Computed values

With HSE06 hybrid DFT, we obtain for stannite Cu2HgGeTe4 [I-42m] a calculated lowest direct bandgap of 0.42 eV, a density of 6.56 g/cm3 and an energy relative to competing phases of -13 meV/atom. Measurements on it find a density of 6.743 g/cm³ (tetragonal, calculated from X-ray cell).

With r2SCAN meta-GGA, we obtain for Ag3 Se4 Ta1 [P-43m] a formation energy of -0.49 eV atom⁻¹.

With r2SCAN+rVV10, we obtain for Se9 Sn2 Sr4 (021) [Pbam] (remark: perhaps lowered by a distortion) a specific surface energy of 0.53 J/m2.

With r2SCAN meta-GGA, we obtain for Co1 Te31 Zr32 [Cm] a density of 7.29 g/cm3, an energy relative to competing phases of 62 meV/atom, a cohesion energy of 4.97 eV atom⁻¹ and a density of states at the Fermi level of 0.37 per eV per atom.

With r2SCAN meta-GGA, we obtain for Bi7Ru16SbO48 [P-31m] a density of 7.36 g/cm3, an energy relative to competing phases of 59 meV/atom and a cohesion energy of 4.71 eV atom⁻¹.

Calculations on Al1 Nd1 Pt2 Si1 (103) [P4/nmm] with r2SCAN meta-GGA yield a work function φ of 3.98 eV.

With r2SCAN+rVV10, we obtain for Ba1 Cl1 O2 Sb1 [Cmcm] an effective mass of electrons of 0.88 mₑ.

With r2SCAN meta-GGA, we obtain for Ba12 O19 V4 [C2] (remark: the magnetic order is undecided) a magnetic moment per atom of 0.11 Bohr magnetons per atom.